Computed values

monoclinic hafnium dioxide (space group P2₁/c), interstitial Ru atom, net spin 0 μB at charge 0 and 1 μB at charge -1, in a metastable form at charge -1 by DFT-r2SCAN (remark: one charge is never the lowest (negative U)) -> mass-weighted displacement ΔQ between charge states 0 and -1 4.48 amu^½ Å, maximum displacement of any atom between the q = 0 and q = -1 geometries 0.37 angstrom
4H-SiC (space group P63mc), interstitial H next to interstitial H, net spin 1 μB at charge -1 and 0 μB at charge -2 by DFT-HSE06 (remark: one charge is never the lowest (negative U); the pair isn't bound at some charges) -> mass-weighted displacement ΔQ between charge states -1 and -2 1.08 amu^½ Å, maximum displacement of any atom between the q = -1 and q = -2 geometries 0.24 angstrom
beta-trisilicon tetranitride, Sb on the N site, on the N site with 3 Si neighbours at a mean 1.74 Å, net spin 0 μB at charge -2 and 1 μB at charge -3 by DD-r²SCAN (remark: it has rearranged away from the named sites; one charge is never the lowest (negative U)) -> mass-weighted displacement ΔQ between charge states -2 and -3 4.79 amu^½ Å, maximum displacement of any atom between the q = -2 and q = -3 geometries 0.37 angstrom
corundum (aluminium oxide), Ir on the Al site, net spin 1 μB at charge -3 and 0 μB at charge -4 by HISS (remark: one charge is never the lowest (negative U); an unsure charge correction) -> mass-weighted displacement ΔQ between charge states -3 and -4 8.88 amu^½ Å, maximum displacement of any atom between the q = -3 and q = -4 geometries 1.01 angstrom
α-quartz silicon dioxide (space group P3₂21), interstitial H atom, net spin 1 μB at charge 0 and 0 μB at charge -1 by HISS (remark: one charge is never the lowest (negative U)) -> mass-weighted displacement ΔQ between charge states 0 and -1 4.57 amu^½ Å, maximum displacement of any atom between the q = 0 and q = -1 geometries 0.60 angstrom
diamond cubic elemental silicon, interstitial Co atom, net spin 2 μB at charge +1 and 1 μB at charge 0 by HISS (remark: the spin is unsure; one charge would lose its carrier to a band) -> mass-weighted displacement ΔQ between charge states +1 and 0 2.20 amu^½ Å, maximum displacement of any atom between the q = +1 and q = 0 geometries 0.25 angstrom
carbon (space group Fd3̄m), interstitial H atom, net spin 1 μB at charge 0 and 0 μB at charge -1 by DFT-HSE06 -> mass-weighted displacement ΔQ between charge states 0 and -1 0.26 amu^½ Å, maximum displacement of any atom between the q = 0 and q = -1 geometries 0.03 angstrom
wurtzite gallium(III) nitride (space group P6₃mc), defect pair of an interstitial H atom and As on the N site, net spin 1 μB at charge 0 and 0 μB at charge -1, in a metastable form at charge 0 by DFT-r2SCAN (remark: one charge is never the lowest (negative U)) -> mass-weighted displacement ΔQ between charge states 0 and -1 1.55 amu^½ Å, maximum displacement of any atom between the q = 0 and q = -1 geometries 0.12 angstrom